DFT results

## Al4CN2O (I-42m, #121), silicon-on-carbon substitution (Si_C), 1 in 5
DD-r2SCANH results
calculated widest gap near the Fermi level: 2.875 eV
calculated gap between filled and empty levels: 2.875 eV

## zinc telluride (F-43m, #216), phosphorus-on-zinc substitution (P_Zn), 1 in 16
HSE12s results
remark: doubtful
net spin moment of the cell: 1 μB
largest spin moment on one atom: 0.267 μB

## Ca3AgGa3Sn2 (P-62m, #189)
PBEsol results
volume: 22.8 Å³ per atom

## Ta4MoWO12 (C2/m, #12)
PBEsol results
magnetic moment: 0.12 μB per atom